{"formula": "RhMn3V4", "sg": "P4/mmm", "xc": "r2SCAN", "L*": 77, "CIELAB red-green coordinate a*": 2, "CIE b*": 2, "C* value in CIELAB color space": 3}
{"formula": "Ga2Ir2Na", "sg": "P4/mbm", "xc": "r2SCAN", "L*": 75, "CIELAB red-green coordinate a*": 1, "CIE b*": 1, "C* value in CIELAB color space": 2}
{"formula": "Ga3Pt12Si", "sg": "P4/mmm", "xc": "r2SCAN", "L*": 84, "CIELAB red-green coordinate a*": 1, "CIE b*": -2, "C* value in CIELAB color space": 2}
{"formula": "LaRh6As4", "sg": "P-6m2", "xc": "r2SCAN", "L*": 78, "CIELAB red-green coordinate a*": -4, "CIE b*": 3, "C* value in CIELAB color space": 5}
{"formula": "Ga2V3TiC2", "sg": "P3m1", "xc": "r2SCAN", "L*": 76, "CIELAB red-green coordinate a*": -2, "CIE b*": -1, "C* value in CIELAB color space": 2}
{"formula": "GaAuBa", "sg": "P-6m2", "xc": "r2SCAN", "L*": 80, "CIELAB red-green coordinate a*": -3, "CIE b*": 3, "C* value in CIELAB color space": 4}
{"formula": "D024 Pt3Hf", "xc": "r2SCAN", "L*": 78, "CIELAB red-green coordinate a*": 2, "CIE b*": 0.00, "C* value in CIELAB color space": 2}
{"formula": "WFe3Al2", "sg": "P4/mmm", "xc": "r2SCAN", "L*": 76, "CIELAB red-green coordinate a*": 0.00, "CIE b*": 4, "C* value in CIELAB color space": 4}
{"formula": "Al2CuPt4Mg", "sg": "R-3m", "xc": "r2SCAN", "L*": 76, "CIELAB red-green coordinate a*": 4, "CIE b*": 4, "C* value in CIELAB color space": 5}
{"formula": "Cu6TlO8Br", "sg": "Fm-3m", "xc": "r2SCAN", "L*": 62, "CIELAB red-green coordinate a*": -2, "CIE b*": 1, "C* value in CIELAB color space": 2}
{"formula": "SnNb4C2Te", "sg": "P-6m2", "xc": "r2SCAN", "L*": 78, "CIELAB red-green coordinate a*": 4, "CIE b*": 5, "C* value in CIELAB color space": 6}
{"formula": "Pd2ZrSi2", "sg": "Cmc21", "xc": "r2SCAN", "L*": 74, "CIELAB red-green coordinate a*": 1, "CIE b*": 3, "C* value in CIELAB color space": 4}
{"formula": "Fe2MnB4", "sg": "Immm", "xc": "r2SCAN", "L*": 79, "CIELAB red-green coordinate a*": -2, "CIE b*": 7, "C* value in CIELAB color space": 7}
{"formula": "SnNi2Y", "sg": "Pmma", "xc": "r2SCAN", "L*": 79, "CIELAB red-green coordinate a*": 0.00, "CIE b*": 4, "C* value in CIELAB color space": 4}
{"formula": "IrMnTi2", "sg": "P4/mmm", "xc": "r2SCAN", "L*": 83, "CIELAB red-green coordinate a*": 1, "CIE b*": 1, "C* value in CIELAB color space": 1}
{"formula": "CuMg11La", "sg": "C2/m", "xc": "r2SCAN", "L*": 89, "CIELAB red-green coordinate a*": 2, "CIE b*": 2, "C* value in CIELAB color space": 3}
{"formula": "Sn2Al3PtY3", "sg": "P-62m", "xc": "r2SCAN", "L*": 77, "CIELAB red-green coordinate a*": -1, "CIE b*": 2, "C* value in CIELAB color space": 3}
{"formula": "Mg4Au2Sn", "sg": "R-3m", "xc": "r2SCAN", "L*": 89, "CIELAB red-green coordinate a*": -3, "CIE b*": -1, "C* value in CIELAB color space": 4}
{"formula": "BiGa3Pt4Sr2", "sg": "P-4m2", "xc": "r2SCAN", "L*": 84, "CIELAB red-green coordinate a*": 0.00, "CIE b*": 12, "C* value in CIELAB color space": 12}
{"formula": "Zn3Rh2Ni2", "sg": "C2/m", "xc": "r2SCAN", "L*": 82, "CIELAB red-green coordinate a*": 0.00, "CIE b*": 6, "C* value in CIELAB color space": 6}
{"formula": "IrRe", "sg": "P-6m2", "xc": "r2SCAN", "L*": 81, "CIELAB red-green coordinate a*": -3, "CIE b*": -9, "C* value in CIELAB color space": 9}
{"formula": "CaNi6Ga6", "sg": "Immm", "xc": "r2SCAN", "L*": 80, "CIELAB red-green coordinate a*": 5, "CIE b*": 10, "C* value in CIELAB color space": 11}
{"formula": "In2Ba3Si3", "sg": "Cmcm", "xc": "r2SCAN", "L*": 76, "CIELAB red-green coordinate a*": 0.00, "CIE b*": -3, "C* value in CIELAB color space": 3}
{"formula": "BiCu5Pd6", "sg": "Cmmm", "xc": "r2SCAN", "L*": 82, "CIELAB red-green coordinate a*": -1, "CIE b*": 3, "C* value in CIELAB color space": 3}
{"formula": "AlRh2Sc", "sg": "Fm-3m", "xc": "r2SCAN", "L*": 75, "CIELAB red-green coordinate a*": 13, "CIE b*": 11, "C* value in CIELAB color space": 17}
{"formula": "In4AuIr", "sg": "P4/mmm", "xc": "r2SCAN", "L*": 75, "CIELAB red-green coordinate a*": 14, "CIE b*": 3, "C* value in CIELAB color space": 14}
{"formula": "Zn4AgCu", "sg": "P4/mmm", "xc": "r2SCAN", "L*": 84, "CIELAB red-green coordinate a*": -1, "CIE b*": -1, "C* value in CIELAB color space": 2}
{"formula": "Zn7Cr", "sg": "Fm-3m", "xc": "r2SCAN", "L*": 87, "CIELAB red-green coordinate a*": 2, "CIE b*": 0.00, "C* value in CIELAB color space": 2}
{"formula": "Sr3Ge2Si2", "sg": "C2/m", "xc": "r2SCAN", "L*": 69, "CIELAB red-green coordinate a*": -1, "CIE b*": -2, "C* value in CIELAB color space": 2}
{"formula": "Ba3Te2", "sg": "R-3m", "xc": "r2SCAN+rVV10", "L*": 46, "CIELAB red-green coordinate a*": 1, "CIE b*": -12, "C* value in CIELAB color space": 12}
{"formula": "Sc2Cu2Al", "sg": "P4/mbm", "xc": "r2SCAN", "L*": 79, "CIELAB red-green coordinate a*": -3, "CIE b*": 0.00, "C* value in CIELAB color space": 3}
{"formula": "SnAlTa6", "sg": "Pm-3", "xc": "r2SCAN", "L*": 80, "CIELAB red-green coordinate a*": -2, "CIE b*": 3, "C* value in CIELAB color space": 4}